Simulation summary

Calculations on the reaction O-H* + RuCpEt(CO)2 → O-RuEt(CO)2* + CpH (RuCpEt(CO)2 = dicarbonyl(cyclopentadienyl)(ethyl)ruthenium) on monoclinic ZrO₂(1̄11), hydroxylated (4.5 bridging OH per nm²) (1.33 nm² of surface per supercell) with r2SCAN+rVV10 (remark: this method missed its lab check on barriers) yield a barrier height measured from the adsorbed state of 1.31 eV and an ETS relative to the separated reactants of 0.35 eV.